DFT results

SnPbCl2I2 (#2)
functional: r2SCAN+rVV10
lowest Γ-point phonon frequency excluding acoustic modes (imaginary reported as negative): 31.44 cm⁻¹

NaCaAt3 (#194), under 2 GPa pressure
functional: PBEsol
lowest Γ-point phonon frequency excluding acoustic modes (imaginary reported as negative): -67.65 cm⁻¹
relative permittivity εr (electronic contribution, averaged over directions): 4.794
static refractive index n(0) averaged over directions: 2.189
linear birefringence (e-ray index minus o-ray index): -0.088

antifluorite lithium telluride (#225)
functional: PBEsol+D3(BJ)
lowest Γ-point phonon frequency excluding acoustic modes (imaginary reported as negative): 292.8 cm⁻¹

TiCoSi (P4/nmm), at 15 GPa
functional: SevenNet-l3i5 (machine-learned potential)
lowest Γ-point phonon frequency excluding acoustic modes (imaginary reported as negative): 142.9 cm⁻¹

Ba2LaNbO6 (#12), +2% strain along [100], no Poisson relaxation
functional: LC-ωPBE
lowest Γ-point phonon frequency excluding acoustic modes (imaginary reported as negative): 10.14 cm⁻¹

Fe2BiSbO8 (Immm), +2.4% uniaxial strain along [100]
functional: r2SCAN
lowest Γ-point phonon frequency excluding acoustic modes (imaginary reported as negative): 73.29 cm⁻¹

Ti3GaC (#63), -1.6% [001] uniaxial strain
functional: PBEsol
lowest Γ-point phonon frequency excluding acoustic modes (imaginary reported as negative): 138.7 cm⁻¹

SrYAl4 (#119)
functional: r2SCAN
lowest Γ-point phonon frequency excluding acoustic modes (imaginary reported as negative): 100.3 cm⁻¹

ordered In1.5Al0.5Se3 (#146), in the unit cell of In3AlS6
functional: PBEsol
lowest Γ-point phonon frequency excluding acoustic modes (imaginary reported as negative): 43.56 cm⁻¹

WZnAl2 (#119), ε_biax = +2% in the (001) plane
functional: PET-OMat-S (machine-learned potential)
lowest Γ-point phonon frequency excluding acoustic modes (imaginary reported as negative): 133.8 cm⁻¹

VNb5 (Cmmm), at 7.5 GPa
functional: r2SCAN
lowest Γ-point phonon frequency excluding acoustic modes (imaginary reported as negative): 122.7 cm⁻¹

Mn3HgS3Te (Pmm2), on the lattice of Mg3HgS3Te
functional: PBEsol
lowest Γ-point phonon frequency excluding acoustic modes (imaginary reported as negative): 27.11 cm⁻¹

V6N (#162), in the unit cell of Mn6N
functional: MACE-MPA-0 (machine-learned potential)
lowest Γ-point phonon frequency excluding acoustic modes (imaginary reported as negative): -58.09 cm⁻¹

NbIrCuPt (Pmmm)
functional: PBEsol
lowest Γ-point phonon frequency excluding acoustic modes (imaginary reported as negative): 83.27 cm⁻¹

Au3NbSe4 (#215)
functional: LDA
lowest Γ-point phonon frequency excluding acoustic modes (imaginary reported as negative): 26.18 cm⁻¹

Ti3S3Se2Te (#146), under 1 GPa pressure
functional: r2SCAN+D3(BJ)
lowest Γ-point phonon frequency excluding acoustic modes (imaginary reported as negative): 105.2 cm⁻¹